| compound | symmetry | case | functional | remark | total energy with respect to the P-6m2 configuration with 33% unlike-atom pairs [meV atom⁻¹] |
|---|---|---|---|---|---|
| ordered GaSe0.5S0.5 | P3m1, #156 | P3m1 site ordering, fraction of unlike pairs = 0% | PBE+D3 | doubtful: it includes the strain energy of another functional's geometry | 0.161 |
| TaAsCl | P63mc, #186 | - | DFT-LDA | doubtful: it includes the strain energy of another functional's geometry | -50.24 |
| ordered Ta0.5Nb0.5C | P-6m2, #187 | P-6m2 site ordering, fraction of unlike pairs = 100% | r²SCAN | doubtful: it includes the strain energy of another functional's geometry | -0.392 |
| Al2SeS | P3m1 | P3m1 order with 33% unlike pairs | r2SCAN+D3(BJ) | - | 0.165 |
| ordered InSe0.5S0.5 | P-6m2, #187 | P-6m2 site ordering, fraction of unlike pairs = 0% | MACE-MPA-0+D3(BJ) (machine-learned potential) | - | -0.562 |